Calculated properties

[r2SCAN] NiPtAl2 (space group P21): ρ = 9.56 g/cm³, decomposition energy (negative if stable) = 20 meV per atom, cohesive energy of the solid = 5.25 eV/atom, DOS at the Fermi level = 0.20 per eV per atom
[r2SCAN+rVV10] monoclinic potassium hexachlorotellurate (space group P2₁/c, #14): ρ = 2.72 g/cm³, decomposition energy (negative if stable) = -60 meV per atom, cohesive energy of the solid = 2.88 eV/atom; vs experiment: K2TeCl6 (phase not stated): density 2.645 g/cm³
[r2SCAN+rVV10] triclinic InPbF₇ (space group P-1, #2): ρ = 6.24 g/cm³, decomposition energy (negative if stable) = 21 meV per atom, cohesive energy of the solid = 3.74 eV/atom
[r2SCAN] rhombohedral Ca₃Sb₄O₁₂F₂ (space group R-3m, #166): ρ = 5.05 g/cm³, decomposition energy (negative if stable) = -5 meV per atom, cohesive energy of the solid = 4.87 eV/atom
[r2SCAN] tetragonal Pt₅TaSi (space group P4/mmm, #123): ρ = 18.12 g/cm³, decomposition energy (negative if stable) = 7 meV per atom, cohesive energy of the solid = 6.62 eV/atom, DOS at the Fermi level = 0.35 per eV per atom
[r2SCAN] LiPt (space group P-6m2): ρ = 12.34 g/cm³, decomposition energy (negative if stable) = -72 meV per atom, cohesive energy of the solid = 4.27 eV/atom, DOS at the Fermi level = 0.28 per eV per atom
[r2SCAN+rVV10] orthorhombic SnTlBr₃ (space group Cmcm, #63): ρ = 5.68 g/cm³, decomposition energy (negative if stable) = 18 meV per atom, cohesive energy of the solid = 2.93 eV/atom
[r2SCAN] LaRuCuSn2 (space group P4/nmm): ρ = 8.22 g/cm³, decomposition energy (negative if stable) = 76 meV per atom, cohesive energy of the solid = 4.52 eV/atom, DOS at the Fermi level = 0.71 per eV per atom